| Crystal | Space group | Method | Remark | Result |
|---|---|---|---|---|
| tetragonal strontium magnesium oxide SrMgO2 | P4/nmm | SevenNet-l3i5 (machine-learned potential) | doubtful: the cell is unstable against strain in DFT | elastic tensor component C11 -596.6 GPa; elastic tensor component C12 855.7 GPa; elastic tensor component C13 35.29 GPa; elastic tensor component C33 170.4 GPa; elastic tensor component C44 41.57 GPa |
| tetragonal titanium cobalt antimonide TiCoSb | P4/nmm | SevenNet-l3i5 (machine-learned potential) | - | elastic tensor component C11 139.4 GPa; elastic tensor component C12 80.71 GPa; elastic tensor component C13 74.53 GPa; elastic tensor component C33 219.7 GPa; elastic tensor component C44 -4.20 GPa |
| trigonal silver lithium zinc telluride AgLiZnTe2 | P3m1 | GGA-PBEsol | doubtful: the cell is unstable against strain in DFT | elastic tensor component C11 38.89 GPa; elastic tensor component C12 22.33 GPa; elastic tensor component C13 13.36 GPa; elastic tensor component C33 53.99 GPa; elastic tensor component C44 -13.36 GPa |
| tetragonal Na2N3I | P4/mbm | SevenNet-l3i5 (machine-learned potential) | - | elastic tensor component C11 13.07 GPa; elastic tensor component C12 54.48 GPa; elastic tensor component C13 3.20 GPa; elastic tensor component C33 54.28 GPa; elastic tensor component C44 -1.98 GPa |
| rhombohedral HfSiCSn | R3m | PET-OMat-S (machine-learned potential) | doubtful: the cell is unstable against strain in DFT | elastic tensor component C11 140.3 GPa; elastic tensor component C12 66.57 GPa; elastic tensor component C13 51.48 GPa; elastic tensor component C33 269.3 GPa; elastic tensor component C44 -56.25 GPa |
| tetragonal intermetallic TiV3 | P4/mmm | MACE-MPA-0 (machine-learned potential) | - | elastic tensor component C11 146.0 GPa; elastic tensor component C12 130.9 GPa; elastic tensor component C13 108.7 GPa; elastic tensor component C33 181.4 GPa; elastic tensor component C44 -0.80 GPa |
| ScZrGe4 | F-43m | MACE-MPA-0 (machine-learned potential) | doubtful: the cell is unstable against strain in DFT | elastic tensor component C11 83.47 GPa; elastic tensor component C12 98.44 GPa; elastic tensor component C44 3.51 GPa |
| rhombohedral intermetallic BaLa2Mn | R3m | MACE-MPA-0 (machine-learned potential) | - | elastic tensor component C11 17.23 GPa; elastic tensor component C12 19.19 GPa; elastic tensor component C13 14.83 GPa; elastic tensor component C33 24.87 GPa; elastic tensor component C44 5.46 GPa |
| tetragonal Na2CuAsS4 | I-42m | LDA | doubtful: the cell is unstable against strain in DFT | elastic tensor component C11 55.60 GPa; elastic tensor component C12 48.26 GPa; elastic tensor component C13 33.90 GPa; elastic tensor component C33 81.58 GPa; elastic tensor component C44 -11.28 GPa |
| cubic intermetallic Mo2RuCu | Fm-3m | GGA-PBEsol | doubtful: the cell is unstable against strain in DFT | elastic tensor component C11 181.7 GPa; elastic tensor component C12 296.2 GPa; elastic tensor component C44 92.98 GPa |
| BiSbO4 | I41/a | MACE-MPA-0 (machine-learned potential) | doubtful: the cell is unstable against strain in DFT | elastic tensor component C11 187.5 GPa; elastic tensor component C12 131.7 GPa; elastic tensor component C13 78.27 GPa; elastic tensor component C33 148.5 GPa; elastic tensor component C44 25.69 GPa |
| Ag2SnTeO6 | R3 | MACE-MPA-0 (machine-learned potential) | doubtful: the cell is unstable against strain in DFT | elastic tensor component C11 160.7 GPa; elastic tensor component C12 84.31 GPa; elastic tensor component C13 46.13 GPa; elastic tensor component C33 88.85 GPa; elastic tensor component C44 -8.30 GPa |
| cubic intermetallic PtNiAl2 | Fm-3m | SevenNet-0 (machine-learned potential) | - | elastic tensor component C11 148.2 GPa; elastic tensor component C12 153.7 GPa; elastic tensor component C44 20.27 GPa |
| LiN3 | R-3m | PET-OMAD-S (machine-learned potential) | doubtful: the cell is unstable against strain in DFT | elastic tensor component C11 48.19 GPa; elastic tensor component C12 13.55 GPa; elastic tensor component C13 16.63 GPa; elastic tensor component C33 156.3 GPa; elastic tensor component C44 -18.09 GPa |
| trigonal rubidium strontium oxide Rb2SrO2 | P-3m1 | SevenNet-l3i5 (machine-learned potential) | - | elastic tensor component C11 53.31 GPa; elastic tensor component C12 17.70 GPa; elastic tensor component C13 0.01 GPa; elastic tensor component C33 -0.01 GPa; elastic tensor component C44 -0.01 GPa |
| trigonal cesium silver platinum fluoride CsAgPtF6 | P312 | PET-MAD-S 1.6+D3(BJ) (machine-learned potential) | - | elastic tensor component C11 33.92 GPa; elastic tensor component C12 34.02 GPa; elastic tensor component C13 19.19 GPa; elastic tensor component C33 27.45 GPa; elastic tensor component C44 10.41 GPa |